Simulation summary

* cubic perovskite BaMoO3 (Pm-3m), Sn substituting for Mo, 1 in 8: HSEsol near-Fermi-level density of states (DOS, window half-width ≈ 0.4 eV) 0.234 states/eV per atom
* CuNiCo (P4mm, No. 99), neutral Cu_Co center (next to 4 Co, 4 Cu and 4 Ni), 54-atom supercell: r²SCAN near-Fermi-level density of states (DOS, window half-width ≈ 0.4 eV) 0.848 states/eV per atom, DOS spin polarization near EF -64.27 %, total spin magnetic moment of the cell 43.03 μB, largest on-site spin moment 1.987 μB
* NiCu2Al (I4/mmm), Ge substituting for Al, 20% Ge: OFR2 near-Fermi-level density of states (DOS, window half-width ≈ 0.4 eV) 0.427 states/eV per atom
* Rh6PtRu17 (C2, No. 5): r²SCAN near-Fermi-level density of states (DOS, window half-width ≈ 0.4 eV) 0.928 states/eV per atom